Simulation summary

DFT-r2SCAN gives a chemically disordered alloy of CaxSr1−xSnO3 (x = 0.5) [No. 62] a cell volume per atom of 13 Å³/atom.
DFT-HSE06 predicts that the vacancy-vacancy pair (Va_Be–Va_Be) in wurtzite BeO [No. 186] (remark: v_Be–v_Be can rearrange into a lower defect) has a total magnetic moment in charge state 0 of 2 μ_B and a total magnetic moment in charge state -2 of 2 μ_B.
r2SCAN with HSE06 band edges predicts that a substitutional chlorine impurity at the oxygen site (Cl_O) in orthorhombic-I ZrO2 [No. 61] (8c site at fractional coordinates (0.13, 0.71, 0.37), growth optimized for forming this defect) (remark: further charges may be stable) has a defect formation energy E^f for a mid-gap Fermi level of 0.61 eV.
DFT-r2SCAN predicts that the (001) surface of LaRh [Cmcm] (ending in half a plane of LaRh over LaRh) has an outward shift δz of outer La atoms with respect to mid-slab of -0.27 Å and an outward shift δz of outer Rh atoms with respect to mid-slab of -0.42 Å.
r2SCAN+rVV10 predicts that the (01-12) surface of InCr3VTe8 [R3m] (ending in 2 Te over Cr2Te2 and, on the other side, ending in 2 Te over CrTe2) has a γ_avg of 0.38 J/m^2 and an average isotropic surface stress (positive = tensile) of 1.0 N/m.
r2SCAN with HSE06 band edges predicts that a vacant fluorine site (Va_F) in SrCF [No. 12] (in the growth limit that most favours this defect) has an E_form at the VBM (q = +1) of -3.35 eV, an E_form at the VBM (q = 0) of 0.57 eV and an E_form at the VBM (q = -1) of 6.13 eV.
r2SCAN+rVV10 with HSE06 band edges gives a sulfur antisite on the cadmium site (S_Cd) in Cd2SeS [No. 115] an unpaired-electron count n_unp at a net charge of +2 of 0.00, an unpaired-electron count n_unp at a net charge of +1 of 1, an unpaired-electron count n_unp at a net charge of 0 of 0.00, an unpaired-electron count n_unp at a net charge of -1 of 1 and an unpaired-electron count n_unp at a net charge of -2 of 0.00.
r2SCAN+rVV10 with HSE06 band edges gives C on Sb's site in Sr2MgBiSb [Cmc21] an unpaired-electron count n_unp at a net charge of 0 of 1 and an unpaired-electron count n_unp at a net charge of -1 of 0.00.
DFT-r2SCAN predicts that the (11-20) surface of Pd3CuAl4 [R3] (ending in Al over Al and PdAl) has a workfunction of 4.1 eV.
DFT-r2SCAN gives Al on Hf's site next to Ba on Hf's site in monoclinic HfO2 [P21/c] (remark: the host may rearrange around Al_Hf–Ba_Hf(-1)) a metastable (-/2-) double acceptor level above the valence band of 1.38 eV.
DFT-r2SCAN predicts that a (021)-oriented WRu6Al5 surface [No. 65] (terminated by half a layer of Al over Ru, Al, Ru, Al, Ru and W) has a workfunction of 4.6 eV.
r2SCAN+rVV10 predicts that a (001)-oriented CaMnBi2 surface [No. 129] (terminated by 2 Bi over Ca) has a workfunction of 4.9 eV.